Calculated properties

trivalent Si center back-bonded to two Si atoms and one O atom near the Si(001)/Al2O3 interface, 0.6 Å into the Si from interface 1, the upper (001) face of Si against Al2O3, total charge 0, reaction: Si• + HF → Si-F + H; r2SCAN meta-GGA (remark: one path at one site in one model; a route with other bond changes is lower; the released atom ends up bonded, not free; not checked against measurements); energy barrier from the initial state to the transition state 1.54 eV; barrier height for the reverse reaction 1.79 eV
O vacancy near the amorphous Hf0.5Zr0.5O2/amorphous SiO2 interface, 0.3 Å into the amorphous Hf0.5Zr0.5O2 from interface 1, total charge +1, reaction: H in the O vacancy → the vacancy + H on a nearby anion; HSE06 hybrid DFT (remark: one path at one site in one model; an end point may not be fully relaxed; not checked against measurements); energy barrier from the initial state to the transition state 2.08 eV
a regular C-C bond near the interface of SiO2 on the polar faces of 4H-SiC (model 4), 1.1 Å into the 4H-SiC from interface 1, the Si face, (0001), of 4H-SiC against SiO2, total charge 0, reaction: C-C + H2 → C-H + H-C; RPBE (remark: one path at one site in one model; not checked against measurements); energy barrier from the initial state to the transition state 3.33 eV; barrier height for the reverse reaction 3.36 eV; ΔE_rxn -0.04 eV
regular Hf–O bond near the interface between amorphous InGaZn4O7 and amorphous HfO2 on top of it, 0.9 Å into the amorphous HfO2 from interface 1, total charge 0, reaction: Hf-O + H2 → Hf-H + H-O; r²SCAN+rVV10 (remark: one path at one site in one model; the reactants have a lower arrangement; not checked against measurements); energy barrier from the initial state to the transition state 0.23 eV; ΔE_rxn -0.59 eV
threefold-coordinated Si atom bonded to two N and one O, close to the Si2N2O/Si(001) interface, 3.5 Å into the amorphous Si2N2O from interface 1, total charge 0, reaction: Si-H + H′2 → Si-H′ + HH′; HISS (remark: one path at one site in one model; not checked against measurements); energy barrier from the initial state to the transition state 2.18 eV; barrier height for the reverse reaction 2.74 eV; ΔE_rxn -0.56 eV
threefold-coordinated Si atom bonded to two N and one O, close to the Si4O5N2/Si(001) interface, 1.9 Å into the amorphous Si4O5N2 from interface 1, total charge 0, reaction: Si-H + HF → Si-F + H2; HSE06 hybrid DFT (remark: one path at one site in one model; not checked against measurements); energy barrier from the initial state to the transition state 1.75 eV; barrier height for the reverse reaction 2.67 eV; ΔE_rxn -0.93 eV
regular O atom near the a-Al2O3/a-InGa3Zn2O8 interface, 4.0 Å into the amorphous InGa3Zn2O8 from interface 1, total charge +1, reaction: O-H → H on another O, sought towards the channel's middle; r2SCAN meta-GGA (remark: one path at one site in one model; not checked against measurements); energy barrier from the initial state to the transition state 0.03 eV
Si(001)/SiO2 interface, model 2, Si dangling bond (backed by three Si, a centre of the Pb family) near the interface, 1.1 Å into the Si from interface 1, total charge 0, reaction: Si-H → H in one of that atom's back bonds; RPBE (remark: one path at one site in one model; the same calculation in HSE06 missed its lab check); energy barrier from the initial state to the transition state 1.56 eV; barrier height for the reverse reaction 0.15 eV; ΔE_rxn 1.41 eV